Computed values

1. AgCu2PbSe4 [I-42m, #121]: SevenNet-l3i5 (machine-learned potential) E_form -0.16 eV per atom
2. Zr2IrNi3Si4 [P-4m2, #115], +0.5% biaxial strain in the (001) plane: TPSS D(E) averaged from about 0.2 eV below to about 0.2 eV above EF 0.396 states/eV per atom
3. In4Bi2SeS [I-4m2, #119]: rev-vdW-DF2 D(E) averaged from about 0.2 eV below to about 0.2 eV above EF 0.320 states/eV per atom
4. TaCu3Al [Cmcm]: LAK (remark: doubtful: it includes the strain energy of another functional's geometry) E_form 0.00 eV per atom
5. C22H12Se4 [P-1], on the lattice of C22H12S4: r2SCAN+D3(BJ) hole effective mass mh* harmonically averaged over directions 1.896 mₑ
6. C10H6Br2AgI4N2 [P-1, #2], at 2 GPa: r2SCAN+D3(BJ) a-axis lattice constant 6.531 Å, lattice parameter b 8.458 Å, c-axis lattice parameter 8.223 Å, crystal density 3.817 g/cm3, mean nearest-neighbour (NN) spacing 1.472 Å, shortest Br–neighbor distance in the first coordination shell 2.631 Å
7. AgH2OCl [Pmma, #51]: r2SCAN Debye temperature from elastic constants 163.0 K
8. Cd3Zn2S4Se [Imm2, #44]: SOGGA D(E) averaged from about 0.2 eV below to about 0.2 eV above EF 0.188 states/eV per atom
9. Sc3Ga2N5 [I-4m2, #119]: HSE06 calculated min. direct gap 3.236 eV
10. MnCu14Al [P4/mmm, #123]: SevenNet-l3i5 (machine-learned potential) lowest zone-center optical phonon frequency (negative if imaginary) 91.63 1/cm
11. AuCd2AlTe4 [I-42m, #121]: HSE06 cell volume per atom 32.6 Å3/atom
12. MgHg2S3 [Cm], Cm order: LDA effective mass of electrons 0.07 mₑ
13. CaLaSe2 [P4/mmm, #123], +0.75% biaxial strain in the (001) plane: PBEsol cell volume per atom 26.8 Å3/atom
14. GeSbTe3 [P21/m], +1.5% shear strain between [010] and [100]: SCAN+rVV10 calculated band gap Eg 0.00 eV
15. YAl12 [Fm-3m, #225]: PET-MAD-S 1.6 (machine-learned potential) bulk modulus K 53 GPa
16. RuAs4 [C222_1, #20]: LDA Debye temperature from elastic constants 411.0 K
17. wurtzite-derived ZnSiN2: r2SCAN cell volume per atom 10.3 Å3/atom
18. La6FeCoSn2 [I4mm], -3% uniaxial strain along [100], other dimensions held: optB88-vdW D(E) averaged from about 0.2 eV below to about 0.2 eV above EF 0.662 states/eV per atom
19. Fe2AuNi4 [Imm2, #44]: EAM (force field) cell volume per atom 12.0 Å3/atom
20. Li3In2 [R-3m]: PBEsol+D3(BJ) D(E) averaged from about 0.2 eV below to about 0.2 eV above EF 0.211 states/eV per atom
21. NiGe2 [Fm-3m, #225]: r2SCAN bulk modulus K 123 GPa
22. Sc2CuAgO4 [P-6m2, #187]: MACE-MPA-0 (machine-learned potential) modulus of rigidity (Hill average) 36.45 GPa, Young's modulus (Voigt–Reuss–Hill average) 99.58 GPa, elastic modulus C11 192.6 GPa, elastic modulus C12 65.19 GPa, elastic modulus C13 80.14 GPa, elastic modulus C33 311.1 GPa
23. Al4BAs4Sb [R3m, #160], on the lattice of Ga4BAs4Sb: v2-sregTM calculated band gap Eg 0.00 eV
24. K2AgCl [Cmcm, #63]: SevenNet-0 (machine-learned potential) (remark: doubtful: it relaxed to a cell whose proportions differ from the given one's by over 8%) lowest zone-center optical phonon frequency (negative if imaginary) 34.80 1/cm